DFT results

formula	symmetry	case	method	remark	magnetization M [μ_B/atom]
orthorhombic MnFe2Co2 (001) surface	Immm, No. 71	film 6.1 angstroms in thickness	GGA-PBEsol	doubtful	1.04